{"compound": "anatase titanium dioxide", "space_group": "I41/amd, tetragonal", "system": "Cl replacing O", "method": "hybrid DFT (HSE06)", "nearest-neighbor Cl-Ti distance (charge state +1) [Å]": 2.32, "Cl displacement from the ideal lattice site, charge state +1 [Å]": 0.68}
{"compound": "ordered PbZr0.5Ti0.5O3", "space_group": "R3m, rhombohedral", "system": "interstitial Cl", "method": "DFT (r2SCAN)", "remark": "the guest may have taken a host atom's site; this charge state isn't settled", "nearest-neighbor Cl-Ti distance (charge state +1) [Å]": 2.37}